Computed values

Compound & Space group & Case & Method & Remark & Energy of substitution [eV] \\
\hline
D022 Al3Ti & - & Ag_{Ti}, 1 out of 16 & DFT-PBEsol & - & 1.84 \\
tetragonal YC2 & I4/mmm & F substituting for C, 1 in 16 & DFT-r2SCAN & - & -2.29 \\
B2 PdAl & Pm-3m & Pt substituting for Pd, 1 in 16 & r2SCAN+rVV10 & - & -0.27 \\
TiHf3Sr4O12 & P-1 & N_{O} (site 5 of 6), 1 out of 24 & N12 & doubtful: it includes the strain energy of another functional's geometry & 5.73 \\
Zn4PdCa2Si3 & P-4m2 & Au_{Zn} (site 3 of 3), 1 out of 12 & DFT-HSE06 & - & -0.32 \\
NiTe & R3m & P substituting for Te, 1 in 15 & r2SCAN+SOC & doubtful: it includes the strain energy of another functional's geometry & 0.04 \\
CaPbF6 & Fm-3m & In substituting for Pb, 1 in 4 & DFT-HSE06 & doubtful: it includes the strain energy of another functional's geometry & 1.78 \\
GaTi2N & P63/mmc & Sb_{Ti}, 1 out of 16 & DFT-r2SCAN & - & 5.06 \\
Hf3S2SeTe3 & Cm & Bi substituting for Hf (next to 2 S, 1 Se and 3 Te), 1 in 9 & r2SCAN+D3(BJ) & - & 3.55 \\
In2Pt & Fm-3m & Cd_{In}, 1 out of 16 & DFT-r2SCAN & - & 0.36 \\
ordered TiP0.5Sb0.5 & P63/mmc & Ge_{Sb}, 1 out of 8 & DFT-HSE06 & - & 0.53 \\
Al2CuO4 & I41/amd & Cd_{Cu}, 1 out of 4 & SCAN+rVV10 & doubtful: it includes the strain energy of another functional's geometry & -1.34 \\
Mn5Si3-type Zr5Si3 & P63/mcm & In_{Si}, 1 out of 12 & DFT (LDA) & doubtful: it includes the strain energy of another functional's geometry & 1.78 \\
Cu4Ca2GeAs3 & C222 & Sb_{As} (4-fold site), 1 out of 9 & DFT (LDA) & doubtful: it includes the strain energy of another functional's geometry & 0.50 \\
luzonite Cu3AsS4 & - & Sn_{S}, 1 out of 16 & MACE-MPA-0 (machine-learned potential) & - & 0.63 \\
wurtz-kesterite SnZnLi2Se4 & - & S_{Se} (site 2 of 4), 1 out of 16 & vdW-DF-cx & doubtful: it includes the strain energy of another functional's geometry & -0.38 \\
Cu5Pt & Cm & Au_{Cu} (site 5 of 5), 1 out of 30 & DFT-HSE06 & - & 0.17 \\
AlNi6Zr & P4/mmm & Zn_{Ni} (next to 4 Al and 8 Ni), 1 out of 24 & PET-OMat-S (machine-learned potential) & - & -0.12 \\
ordered BaS0.2Se0.8 & Immm & Cl_{Se} (site 2 of 2), 1 out of 20 & DFT-r2SCAN & - & 0.08 \\
BeSrSbH & P3m1 & Bi_{Sb}, 1 out of 9 & PET-OMat-S+D3(BJ) (machine-learned potential) & - & 0.59 \\
Ni3Ti-type Pt3Ti & - & In_{Ti} (site 1 of 2), 1 out of 8 & DFT-r2SCAN & - & 2.30 \\
Li2Nb2Se3S & P3m1 & W substituting for Nb (next to 3 S and 3 Se), 1 in 8 & SevenNet-0 (machine-learned potential) & - & 1.98 \\
ordered Mg2.5Zn0.5N2 & Pmmn & As_{N} (6-fold site), 1 out of 16 & DFT-HSE06 & doubtful: it includes the strain energy of another functional's geometry & 1.38 \\
SnGaZn2Pd4 & P4/mmm & Ni_{Zn} (14-fold site), 1 out of 8 & DFT-HSE06 & - & 0.57 \\
Al2In6P5Sb3 & Pm & Ga_{In} (site 5 of 6), 1 out of 12 & PET-OMat-S (machine-learned potential) & - & 0.04 \\
NbS & P3m1 & In substituting for Nb, 1 in 18 & AM05 & doubtful: it includes the strain energy of another functional's geometry & 3.21 \\
Ni5Si3 & P63/mcm & Fe_{Ni} (8-fold site), 1 out of 20 & MACE-MPA-0 (machine-learned potential) & - & 0.21 \\
hexagonal Co3N & - & P_{N}, 1 out of 6 & DFT-r2SCAN & doubtful & 0.12 \\
InPt2ScSr & I-4m2 & Zr_{Sc}, 1 out of 5 & DFT-HSE06 & - & 0.59 \\
InMn4Hf & F-43m & Zr_{Hf}, 1 out of 4 & r2SCAN+rVV10 & - & -0.24 \\
Al2Ca2Se5 & P-3m1 & In_{Al}, 1 out of 8 & r2SCAN+D3(BJ) & - & 0.61 \\
ordered Zr0.75Ti0.25N & P-1 & O_{N} (next to 1 Ti and 5 Zr), 1 out of 16 & DFT-PBEsol & - & -1.54 \\